At the HSE06-D3(BJ)//r²SCAN+rVV10 level, the reaction Hf(NMe2)4 → HfC8H24N4(H)* (in which the surface's O-H bond parts, with what it took from the surface in brackets; Hf(NMe2)4 = tetrakis(dimethylamido)hafnium) at a full inhibitor layer of chlorotrimethylsilane (bound by SiMe3Cl + H* → SiC3H9* + HCl; 2.5 per nm²), less one molecule per cell, on amorphous HfO2 with 6.7 OH per nm² (1.19 nm² cell) (remark: not checked against measurements; a product has no bond to the surface, and might desorb; one patch of a glass that a learned potential made) shows a reaction energy (from the separated reactants to the adsorbed products) of -1.16 eV.
According to optB88-vdW//rev-vdW-DF2, the reaction Al(N(CH3)2)2(iPr-amd)* → Al(N(CH3)2)(iPr-amd)* + N(CH3)2* on Al/Ni-terminated NiAl(110) (iPr-amd: N,N'-diisopropylacetamidinate) (remark: this method puts whole depositions too far uphill) has a reaction energy (each species adsorbed separately) of -0.23 eV.